Computed values

r²SCAN+rVV10 predicts that a free-standing (001) film of 12 cation layers cut from tetragonal (P42/nmc) Hf0.5Zr0.5O2 (indexed on a 3.6 × 3.6 × 5.2 Å cell, Hf and Zr in alternate planes, bare) (remark: not checked against measurements; the k-mesh can miss a band edge) has an ionisation energy (mean of both faces) of 7.62 eV, an average electron affinity (EA) of the top and bottom surfaces of 3.56 eV and a theoretical E_g (counting any surface states) of 4.06 eV.

PBE0-D3(BJ)/SMD//B3LYP-D4 predicts that the aqueous cleavage of the Si-O bond of Si(OH)2-O in the ring Si(OH)2O(Si(OH)2O)2 (a cluster model of strained SiO2) by HF with H3O⁺ (3 more waters included explicitly, 1 mol dm⁻³ etchant with its components already associated, proceeds associatively) (remark: this method missed its lab check) has a ΔG‡ at 25 °C (maximum rise in G from the reactants or any prior minimum) of 49.9 kJ mol⁻¹ and a log10 of the pseudo-first-order Eyring rate constant per bond in s⁻¹ at 25 °C and 1 mol/L preassociated etchant of 4.1.

ωB97M-V//ωB97X-D3(BJ) gives the gas-phase dissociative ionization e⁻ + AcOtBu → CH3C(O)OC(CH3)2 + CH3⁺ + 2 e⁻ (parent molecule: tert-butyl acetate) a thermodynamic energy threshold E_thr at 0 K of 13.48 eV.

r²SCAN-D4//ωB97X-D3(BJ) gives the gas-phase dissociation Hf(CH2Ph)Cl3 → HfCl3 + CH2Ph (remark: not checked against measurements) a 0 K bond dissociation energy of 2.80 eV.

PBEsol + SOC + Landauer transport predicts that the fcc Au(111)/hcp Ru(0001) interface (lower crystal first, 13:16 ratio of surface cells, max. strain 1.4%, 14° between close-packed directions of adjacent crystals) (remark: the same calculation in r2SCAN missed its lab check; an idealized interface) has an area-normalized resistance of 1.32 fΩ m², an average reflection probability R for electrons incident from the lower Au side of 46.4 %, an average electron reflection coefficient, incident from the top Ru of 73.0 % and a Landauer conductance per unit area of 0.4539 ×10¹⁵ S/m².

RPBE predicts that Li_Al in B2 nickel monoaluminide (Pm-3m, no. 221) (remark: not checked against measurements) has a trace of the relaxation volume tensor of -1.2 Å³, a biaxial strain coefficient of the formation energy, (001) plane, tensile strain positive of 8 meV/% and a dE_f/dε (uniaxial stress ∥ [100], tensile ε > 0) of 2 meV/%.

RPBE predicts that fcc-Cu(001)/O/fcc-Cu(001) with an interfacial O areal density of 3.5 nm⁻² (bottom-up layer sequence, 0° between close-packed rows) (remark: the same calculation in r2SCAN missed its lab check; an idealized interface) has a W_sep,min of 1.68 J m⁻².

r2SCAN meta-GGA predicts that the (H_i–O_i) defect complex in InGaZnO4 (indium gallium zinc oxide) (P2/m, no. 10) (Ga and Zn ordered in rows, charge -1, C1 but nearly Cs symmetry, atom: the defect's O, with 1 H, 1 Ga, 2 Zn and 2 O as neighbours) (remark: the defect has a further local mode, which wasn't calculated) has an on-site force constant along the stiffest axis (all other atoms fixed) of 52.2 eV/Å², an intermediate principal value of the onsite force-constant tensor Φ_ii (all other atoms clamped) of 23.3 eV/Å² and a smallest eigenvalue of the on-site force-constant matrix with all other atoms held fixed of 22.6 eV/Å².

transition-state theory on ωB97M-V//r²SCAN+rVV10 gives the reaction O-H* + Si2Cl6 → O-Si(SiCl3)Cl2* + HCl on amorphous SiO2 with 4.1 OH/nm² (cell footprint 1.45 nm², gas pressure set to 10 Pa) (remark: r2SCAN+rVV10 missed its lab check on sticking probabilities; one patch of a glass that a learned potential made; the saddle may be that of another motion; the slab has a lower form) an Arrhenius activation energy E_a with the adsorbed state as initial state, T = 250 °C of 0.83 eV, a log k (base 10, k in s⁻¹) for the surface reaction from the adsorbed state at 250 °C of 3.4, a log10 k_r (reverse reaction, k_r in s⁻¹) at 250 °C of 1.1 and a log10 of the reaction probability per impingement at T = 250 °C of -6.7.

PBE0-D3(BJ)//ωB97X-D3(BJ) predicts that gaseous SnCl2(OiPr) (name: dichloro(isopropoxo)tin) (remark: not checked against measurements; the ion is at best metastable) has an AIE of 8.08 eV.

r²SCAN+rVV10 on rescaled rev-vdW-DF2 geometries gives Ti_Ir in IrAl(110) (Al/Ir-terminated, site depth 4.4 Å) (remark: the same calculation in rev-vdW-DF2 missed its lab check on pure metals) a reaction energy ΔE for host + Ti(s) → Ti-substituted host + Ir(s) of 1.76 eV.

HSE06 hybrid DFT gives Y on Al's site in Al7BN8 (Cm) (an ordered alloy, on the 4b site with 4 N neighbours at a mean 1.90 Å) (remark: the host's gap may be too narrow) a (3+/2+) defect level above the top of the valence band of 0.54 eV and a (3+/2+) defect level below the bottom of the conduction band of 4.52 eV.